Simulation summary

Crystal & Case & Functional & Remark & Result \\
\hline
wurtzite GaN & F-O pair (FN–ON), in its lowest form at each charge & DD-r²SCAN & not checked against measurements & relaxation volume (charge +1, Fermi level at the valence band top) 5.5 Å³; relaxation volume (charge +1, Fermi level at the conduction band bottom) 11.6 Å³; slope of the formation energy with tensile biaxial strain in the (001) plane (charge +1, Fermi level at the valence band top) -213 meV/%; slope of the formation energy with tensile strain under uniaxial stress along [100] (charge +1, Fermi level at the valence band top, minimum over orientations) -83 meV/%; slope of the formation energy with tensile strain under uniaxial stress along [100] (charge +1, Fermi level at the valence band top, maximum over orientations) -49 meV/% \\
amorphous Al2O3 with 7.2 OH per nm² & Hf atom (bonded to 4 O, and to 3 O of the surface) of intact adsorbed Hf(OMe)4, coverage 0.90 per nm² & r²SCAN+rVV10 & one small patch, and a learned potential made the glass; the surface is metastable, as it has a lower form; partly dissociated, with a bond stretched by over 18%; a bond of the surface opens & shortest bond length Hf-O 1.94 Å; longest bond length Hf-O 2.33 Å; shortest bond length Hf-O (to the surface) 2.19 Å; longest bond length Hf-O (to the surface) 2.37 Å; height above the adsorbate-free surface's top heavy atom -0.1 Å \\
the aqueous conversion of [Y(H2PO4)(H2O)7]²⁺ (square antiprismatic, singlet, ligand bound by 1 phosphoryl O, protonated at phosphoryl O ×2) to [Y(H2PO4)(H2O)6]²⁺ (capped trigonal prismatic, singlet, ligand bound by 1 phosphoryl O, protonated at phosphoryl O ×2) & balanced by liquid water; ligand, in any protonation state: phosphate & ωB97M-V/SMD//B3LYP-D4 with no outer waters & not checked against measurements & standard Gibbs energy change at 25 °C 3.4 kJ/mol \\
Si–H oxidation in Si(GeH$_3$)F$_2$–H (SiGe cluster model) by H$_2$O$_2$(aq) & 3 further explicit waters, etchant at 1 mol/L, multistep oxidation & ωB97M-V/SMD//B3LYP-D4 & this method missed its lab check; probably too high, as this functional overestimates saddles with a long O-O bond & electronic energy of the second transition state relative to the separated reactants (H-O forms, Si-H breaks, O-O breaks and H transfer) 47.0 kJ/mol \\